Computed values

the W monomer on Cu(111) with a quarter of the first-layer atoms replaced by Co was studied in PBEsol (remark: the added element's arrangement is assumed), where its shortest interatomic distance to Cu at the top of the lowest hopping barrier equals 2.25 Å, its saddle-point height over the outermost atom of the clean surface, lowest-energy hopping path equals 1.32 Å, its atoms-in-molecules (AIM) charge at the saddle point of the minimum-barrier hop equals 0.44 e and its magnitude of the Hirshfeld atomic spin population N↑ − N↓ of the adatom at the easiest hop's saddle point equals 0.67 μB.